Simulation summary

- polar orthorhombic Hf0.5Zr0.5O2 (space group 29) with a cation-site Sn fraction of 6.25%, (111) film at +2% biaxial strain, one quasi-random Hf15Zr15Sn2O64 cell, single domain, axis 1 the long one and 3 along the polarization as counted from fluorite: r²SCAN+rVV10 (remark: not checked against measurements) piezoelectric constant d33,f of a clamped film (along its normal) -2.10 pm/V